First-principles data

formula, system, functional, remark, "log10(θ) at adsorption-desorption equilibrium for the intact molecule, 250 °C, reactions ignored"
"MoCl5-treated amorphous Ta2O5 (4.7 OH/nm², bearing MoCl4* and Cl*, with one O transferred from the surface to Mo in the optimized geometry)", "H2 adsorbed, 1.27 nm² supercell, gas pressure 10 Pa", transition-state theory on r2SCAN+rVV10, not checked against measurements; one patch of a glass that a learned potential made; the precursor's own reaction is doubtful; the reference surface relaxed to a lower form; the slab has a lower form, -7.3